| crystal | symmetry | theory | remark | formation energy [eV/atom] | measured |
|---|---|---|---|---|---|
| LuRuSn | P4/nmm | BEEF-vdW | - | -0.49 | - |
| HfInS | P4/nmm | r2SCAN-L | doubtful: it includes the strain energy of another functional's geometry | -0.77 | - |
| HfTaB4 | Immm | HSE06 | - | -0.91 | - |
| CrFePt2 | I-4m2 | PET-OMat-S (machine-learned potential) | - | -0.19 | - |
| BeZnGe2As4 | I-4 | r²SCAN | - | -0.23 | - |
| TaVCN | P63mc | HSE06 | - | -0.87 | - |
| TaZn2Si | P4/mmm | PBEsol | - | -0.08 | - |
| ordered TiPtPdIn0.5Al0.5 | P-4m2 | PBEsol | - | -0.79 | - |
| RbTlSiSe3 | P1 | SG4 | doubtful: it includes the strain energy of another functional's geometry | -0.68 | - |
| ordered In0.5Ga0.5N | Cm | r²SCAN | - | -0.32 | - |
| Ti4Ga3 | P6/mmm | optB86b-vdW | - | -0.45 | - |
| TaWAl2 | Pm | r²SCAN | - | -0.18 | - |
| Hf2WS3Se3 | P3m1 | r2SCAN+rVV10 | - | -1.21 | - |
| Pb2Zn2S3Te | Pm | HSE06 | - | -0.62 | - |
| ZrTi2MoGe2 | P4mm | PBEsol | - | -0.54 | - |
| Cu2In | C2/c | HSE06 | - | -0.01 | Cu2In (η, P63/mmc): formation enthalpy -24 kJ/mol |